Calculated properties

Formula & Symmetry & System & Method & CBM depth below vacuum [eV] \\
\hline
(11-20) ordered In0.25Ga0.25Al0.5N surface & P3m1 & film thickness 6.5 Å & LDA & 4.51 \\